Calculated properties

At the r2SCAN level, orthorhombic AlNZr3 in Cmcm shows an elastic shear modulus of 97 GPa and a modulus of elasticity of 239 GPa.
At the r2SCAN level, Zr3Ga2 in P4/mbm shows an E_form of -0.62 eV atom⁻¹.